Computed values

LDA predicts that a neutral vacancy on the oxygen sublattice (site 3 of 3) in GaBiO3 in Pmc2_1, No. 26 (periodic cell with 30 atoms) has a calculated widest band gap in the vicinity of the Fermi level of 1.250 eV and a calculated occupied-unoccupied gap of 1.250 eV. r2SCAN+rVV10 gives the (100) surface of Cs2NiCl5 in I4mm (14.4 Å film) a magnetization M of 0.12 μB per atom.